| formula | space group | theory | result | measured |
|---|---|---|---|---|
| K2Ba2SCl4 | Cm | r2SCAN meta-GGA | E_f -2.49 eV atom⁻¹ | - |
| ZnFe4TiSi2 | P4/mmm, tetragonal | r2SCAN meta-GGA | volume per atom 11.3 A^3/atom | - |
| Co3O4 | Fd-3m, cubic | r2SCAN+U+rVV10 | E_f -1.29 eV atom⁻¹ | formation enthalpy -891 kJ/mol |
| Mn3Ta2Zr2 | P3m1, trigonal | r2SCAN meta-GGA | net magnetic moment μ 0.35 μB/atom | - |